Computed values

Q: What does LDA (VWN) give for Sr₃Li [#225] (remark: doubtful: it includes the strain energy of another functional's geometry)?
A: The energy of mixing from Sr and Li in the Im-3m structure is 103.0 meV/atom.